GeInSe in R$\bar{3}$m | r2SCAN+rVV10 | density 5.41 g/cm³ | energy above competing phases 6 meV/atom | cohesive energy 3.57 eV/atom
AgGaTe$_{2}$ (silver gallium ditelluride) in I$\bar{4}$2d | GGA-PBEsol | magnetic moment 0.00 μB per atom
HgS$_{3}$Zn$_{2}$ in Fdd2 | G0W0 with the Wannier-Mott model (from r2SCAN) (remark: with the binding by the Wannier-Mott model) | calculated optical gap by G0W0 and the Bethe-Salpeter equation 2.27 eV | energy of the lowest direct exciton by G0W0 and the Bethe-Salpeter equation 2.27 eV
CuO$_{3}$Ta in C2/m | r²SCAN | volume 13.7 Å³ per atom